According to RPBE, a 6-atom Pd cluster on Pt(111) (lowest form found, unreacted with the surface) (remark: the same calculation in r2SCAN+rVV10 missed its lab check) has a binding energy per atom against isolated adatoms (positive if bound) of 0.16 eV, an energy to detach one atom as an isolated adatom of 0.27 eV, a binding energy per atom against free atoms (positive if bound) of 2.84 eV, an energy to split into adsorbed clusters of 4 and 2 atoms of 0.43 eV and an energy to split into adsorbed clusters of 3 and 3 atoms of 0.41 eV.